{"compound": "AlRhSr2", "space_group": "R3m, rhombohedral", "method": "r²SCAN", "bulk resistivity at room temperature [μΩ cm]": 20.1}
{"compound": "Ga2Al3As4Sb", "space_group": "R3m", "method": "GFN1-xTB (tight binding)", "volume [Å³ per atom]": 23.4}
{"compound": "Cd4STe4Zn", "space_group": "R3m, rhombohedral", "system": "biaxial ε∥ = -1%, (11-20) plane", "method": "Stillinger-Weber (force field)", "frequency of the lowest Γ-point optical mode (negative values denote imaginary frequencies) [1/cm]": 31.73}
{"compound": "CuMnPt8", "space_group": "P4/m, tetragonal", "method": "r²SCAN", "remark": "not the ground state", "formation energy per atom [eV per atom]": -0.22}
{"compound": "BiITe", "space_group": "C2/m, monoclinic", "expt.": "BiITe (P3m1): optical gap = 0.46 eV (light polarised E parallel to c, possibly direct transition)", "method": "HSE06+D3(BJ)", "calculated energy band gap [eV]": 1.36}
{"compound": "Mo2Ni6Ru3W", "space_group": "C2/m, monoclinic", "system": "biaxial ε∥ = -3.6%, (001) plane", "method": "r²SCAN", "volume [Å³ per atom]": 11.9}
{"compound": "stannite Cu2GeHgS4", "space_group": "I-42m, tetragonal", "expt.": "Cu2GeHgS4 (high-temperature orthorhombic, Pmn21): band gap = 1.6 eV", "method": "TASK", "calculated energy band gap [eV]": 0.71}
{"compound": "AlCuSeTe", "space_group": "I2_12_12_1, orthorhombic", "method": "SCAN+rVV10", "volume [Å³ per atom]": 24.0}
{"compound": "Al3As3In2Sb2", "space_group": "Imm2, orthorhombic", "method": "MS2", "remark": "doubtful: it includes the strain energy of another functional's geometry", "formation energy per atom [eV per atom]": -0.30}
{"compound": "TiY4Zn6Zr", "space_group": "C2/m, monoclinic", "method": "PBEsol+DMFT", "largest long-lived d-shell local moment in the paramagnetic state [μB]": 1.218, "largest instantaneous d-shell magnetic moment [μB]": 1.998, "ratio of the quasiparticle effective mass to the band mass": 1.480}
{"compound": "CdHgS2", "space_group": "C2", "method": "r²SCAN", "remark": "doubtful: two programs disagree under PBEsol", "shortest S–neighbor distance in the first coordination shell [Å]": 2.410}
{"compound": "RbCaCl3", "space_group": "Pm-3m", "method": "r²SCAN", "remark": "without LO-TO splitting", "top zone-centre optical mode [1/cm]": 282}
{"compound": "OTi4", "space_group": "Pm-3m, cubic", "method": "GGA-PBEsol", "remark": "without LO-TO splitting", "top zone-centre optical mode [1/cm]": 584}
{"compound": "Br5CaClMn", "space_group": "P1, triclinic", "method": "rVV10", "volume [Å³ per atom]": 29.1}
{"compound": "La2Pd2Si", "space_group": "Immm, orthorhombic", "method": "rev-vdW-DF2", "remark": "doubtful: the average over energy may be far from the value at the Fermi level itself, and can even change the other way", "DOS near EF (about ±0.2 eV) [states/eV per atom]": 0.468}
{"compound": "Mo6Ti", "space_group": "R-3m, rhombohedral", "method": "PET-OMat-S (machine-learned potential)", "volume [Å³ per atom]": 15.8}
{"compound": "MgTiZn2", "space_group": "Fm-3m", "method": "r²SCAN", "remark": "doubtful: two programs disagree under PBEsol", "bulk resistivity at room temperature [μΩ cm]": 17.9}
{"compound": "In2O7Ti2", "space_group": "C2/m, monoclinic", "system": "biaxial ε∥ = -1%, (001) plane", "method": "r²SCAN", "remark": "without LO-TO splitting", "top zone-centre optical mode [1/cm]": 893}
{"compound": "AgNi2Ta", "space_group": "P4/mmm, tetragonal", "method": "vdW-DF2", "volume [Å³ per atom]": 15.9}
{"compound": "F6MgMo", "space_group": "R-3, rhombohedral", "method": "LDA", "remark": "doubtful: it includes the strain energy of another functional's geometry", "formation energy per atom [eV per atom]": -3.02}
{"compound": "MnAu2Ga", "space_group": "Fm-3m", "system": "+1.2% uniaxial strain along [110]", "method": "MACE-MPA-0 (machine-learned potential)", "strain-induced change in total energy [meV atom⁻¹]": 0.247, "σ_uniaxial (tensile > 0) [GPa]": 0.405}
{"compound": "3R-MoS2", "system": "under uniaxial strain of +2% in the [0001] direction", "method": "rev-vdW-DF2", "strain-induced change in total energy [meV atom⁻¹]": 0.612, "σ_uniaxial (tensile > 0) [GPa]": 0.782}
{"compound": "InAlPAs", "space_group": "P3m1", "system": "+1.5% shear strain between [1-100] and [0001]", "method": "r²SCAN", "static dielectric constant": 11.3}
{"compound": "Al3B4N7", "space_group": "R3m, rhombohedral", "system": "10 GPa", "method": "optB88-vdW", "calculated energy band gap [eV]": 3.30}